DFT results

We ran SCAN on AlGeP [P3m1, No. 156] (remark: doubtful: it includes the strain energy of another functional's geometry) and found that its formation enthalpy is -0.4 eV/atom.
When zirconium titanium cobalt phosphide (Zr2TiCo6P6) [Fmmm, No. 69] is calculated with SevenNet-0 (machine-learned potential), the incompressibility is 160 GPa.